## Co2NbS12Ta5 [P321, trigonal]
RPBE results
remark: doubtful: it includes the strain energy of another functional's geometry
alloy formation enthalpy from the P6322 parent compounds CoTa3S6 and CoNb3S6: -1.084 meV atom⁻¹